Simulation summary

Crystal	Method	Remark	Result
CaMg₂Sb₂(0001) on a SrCaSn(100) substrate	r²SCAN+rVV10	-	work of separation W_sep 0.89 J/m²; closest atomic contact across the interface 2.78 Å; interfacial dipole 0.71 eV
crystalline HfZrN₂ in contact with a-Al₂O₃	r2SCAN meta-GGA	a learned potential made the glass; this method failed its lab check	gate electrode EWF 4.710 eV